Simulation summary

The reaction OH* + Hhfac → hfac* + H2O (Hhfac = hexafluoroacetylacetone (enol)) on methylated amorphous SiO2 with 2.8 × 10¹⁴ Si-CH3/cm² and 1.4 × 10¹⁴ OH/cm² (SiOCH model) (cell footprint 1.45 nm²) was studied in rev-vdW-DF2//r²SCAN+rVV10 (remark: r2SCAN+rVV10 missed its lab check on barriers; one patch of a glass that a learned potential made; the slab may have a lower form), where its E_TS − E_IS, with the adsorbed state as initial state (IS) equals 1.18 eV and its transition-state energy referenced to the reactants at infinite separation equals 0.44 eV. Within HSE06-D3(BJ)//r²SCAN+rVV10, the reaction AlCl3(g) → AlCl2* + Cl* (dissociative adsorption) at the two atoms of one dimer (bare Si and bare Si) on otherwise hydrogen-terminated Si(001)-2×1 surface (calculated in a cell of 2.36 square nanometers) (remark: r2SCAN+rVV10 missed its lab check on barriers; the saddle may be that of another motion) is found to have an E(TS) − E(adsorbed reactants) of 0.17 eV, an E(TS) − E(separated reactants) of -2.33 eV and an energy barrier in the reverse direction of 0.02 eV.